First-principles data

HSE06 predicts that Al on Hf's site next to Ta on Hf's site in monoclinic HfO2 (P21/c) (charge -1, spin 1/2, about C1 symmetry, nucleus: O with 1 Ta at 2.02 Å and 2 Hf at 2.09 to 2.12 Å, 2.02 Å from the atom with the most spin) has a principal ¹⁷O hyperfine value (smallest in size) of -2.13 MHz, a principal ¹⁷O hyperfine value (middle in size) of 5.97 MHz, a principal ¹⁷O hyperfine value (largest in size) of 7.82 MHz and a core-polarization part of the isotropic ¹⁷O hyperfine coupling of 0.42 MHz. HSE06 gives Hg_Si in α-quartz SiO2 (charge -1, spin 1/2, about C2 symmetry, nucleus: Si with 4 O at 1.60 to 1.62 Å, 6.23 Å from the atom with the most spin, mean of 2 alike) (remark: the isotropic part lacks core polarization) an isotropic ²⁹Si hyperfine coupling a of -1.64 MHz and an axial ²⁹Si hyperfine coupling b (A∥ = a + 2b) of -0.28 MHz. harmonic transition-state theory on RPBE//rev-vdW-DF2 gives the reaction SiOC(CH3)(CHC(CH3)(O))* → acac* + Si* on Co/Si-terminated CoSi2(110) (acac: acetylacetonate) a log10 of the forward rate constant in s⁻¹ (200 °C) of 3.5, a log10 of the forward rate constant in s⁻¹ (300 °C) of 4.9, a log10 of the forward rate constant in s⁻¹ (400 °C) of 6.0 and a log10 of the backward rate constant in s⁻¹ (300 °C, per site at unit coverages) of 5.4. r2SCAN ΔSCF on r2SCAN+rVV10 geometries predicts that a surface Zr atom (bonded to 6 O; 1.3 Å below the adsorbate-free surface's top heavy atom) beside the adsorbed product of the step O-H* + GaMe3 → O-GaMe2* + CH4 on hydroxylated (-111) surface of monoclinic ZrO2 with 4.5 bridging OH groups per nm² (at a coverage of 0.75/nm²) (remark: its lab check passed, but had no case like this; its calibration, in a metal, may not carry over; the product may have lower forms; less sure for a transition metal in a compound) has a core-level Zr 3d5/2 binding energy (from the vacuum level of the adsorbate-free surface, calibrated to one measured line) of 186.48 eV. HSE06 gives Hf on Al's site next to a vacancy of Al in α-Al2O3 (R-3c) (charge +1, spin 3/2, about C1 symmetry, nucleus: O with 4 Al at 1.87 to 1.99 Å, 4.85 Å from the atom with the most spin) (remark: the ground state is unsure) a net p spin on the atom (in its PAW sphere) of 0.121 electrons. optB86b-vdW on r2SCAN geometries predicts that Y_Al in RuAl (Pm-3m, no. 221) (Δμi ≤ 0 and vacancy E_f ≥ 0 as the only bounds on the rich limits, no limits from other compounds) (remark: not checked against measurements) has a solution energy (Ru-rich, Y from bulk Y) of 0.44 eV and a solution energy (Al-rich, Y from bulk Y) of 1.70 eV. LC-ωPBE-D3(BJ)/SMD//B3LYP-D4 gives the aqueous Ge–Se oxidation reaction between Br2 and the GeH2(OH)–SeGeH3 molecular cluster model of GeSe (3 extra explicit H2O, [etchant] = 1 M, multistep oxidation pathway) (remark: this method missed its lab check) a Gibbs energy of the intermediate relative to the separated reactants (with the bond whole, 25 °C) of 8.1 kJ/mol and a Gibbs energy of the product complex relative to the separated reactants (25 °C) of -73.2 kJ/mol. r2SCAN ΔSCF on r2SCAN+rVV10 geometries predicts that a surface O atom (bonded to 2 Cu, and to Si of the adsorbate; 0.8 Å above the adsorbate-free surface's top heavy atom) beside reacted trisilylamine (split into H8NSi3 (on Cu and O) and H (on Cu)) on bare Cu2O(111) (coverage 0.81 per nm²) (remark: its lab check passed, but had no case like this; another termination may be more stable; the surface is metastable, as it has a lower form; other products may be lower) has a core-level O 1s binding energy (from the vacuum level of the adsorbate-free surface, calibrated to one measured line) of 536.72 eV, a core-level O 1s binding-energy shift (relative to the substrate's own line) of 0.99 eV, an initial-state part of the O 1s shift (relative to the substrate's own line) of -0.16 eV and a final-state (screening) part of the O 1s shift (relative to the substrate's own line) of 1.15 eV. r2SCAN-D4/SMD//B3LYP-D4 predicts that the aqueous cleavage of the B-O bond of BF2-OSi(OH)3 (a cluster model of borosilicate glass) by HO2⁻ (keeping its O-O bond) (3 further explicit waters, etchant at 1 mol/L, associative path) (remark: this method missed its lab check; rough, as its top isn't a saddle) has a Gibbs energy barrier at 25 °C (largest rise from the reactants or any minimum reached first) of 104.6 kJ/mol and a log10 of the Eyring rate per bond in s⁻¹ (25 °C, 1 mol/L of etchant) of -5.5. r2SCAN+rVV10 predicts that the etch step (*N)2(*NH)SiF + HF(g) + HF(g) → (*N)(*NH)SiF2 + *NH + HF(g) (HF breaking the Si-N back bond (to *N), with a second HF as the proton's relay) on β-Si3N4(0001) with F and NH coverages of 6.0 and 6.0 nm⁻² (cell area 1.50 nm²) (remark: not checked against measurements; a better way to the gas may need less; the product has a lower form) has a desorption energy of the gaseous product of 0.35 eV. LAK with a full core hole on r2SCAN geometries gives an O atom (neighbours In at 2.04 Å (which has 5 O), In at 2.07 Å (4 O), In at 2.25 Å (4 O); 3.54 Å from the defect) at an O vacancy (charge 0; the missing O was bonded to 2 In and 1 Ga; nearest metals In at 1.8 Å, In at 2.3 Å, Ga at 2.6 Å, Ga at 3.0 Å and Ga at 3.3 Å) in amorphous In-Ga-Zn oxide (In:Ga:Zn = 3:2:1) (1 eV broadening, energy scale calibrated to ZnO's measured peak) (remark: not checked against measurements; a learned potential made the glass; it may ionize in a larger cell) a peak cross-section of the O K-edge absorption (1st of 4 peaks) of 0.72 Mb, a peak cross-section of the O K-edge absorption (2nd of 4 peaks) of 0.78 Mb, a peak cross-section of the O K-edge absorption (3rd of 4 peaks) of 0.39 Mb and a peak cross-section of the O K-edge absorption (4th of 4 peaks) of 0.42 Mb. r2SCAN+rVV10 predicts that the reaction Ca-O + NH3 → Ca-NH2 + H-O of one molecule with one Ca-O bond in non-crystalline CaMgSi2O6 (representative site with a 2.44 Å Ca–O bond, target Ca bound to 5 O, leaving O bound to 1 Si, 1 Mg and 2 Ca inclined at 90°, 95° and 123° to the bond) (remark: a learned potential made the glass; a higher saddle may lie on the way) has a calculated gap of the cell at Γ (at the transition state) of 3.73 eV.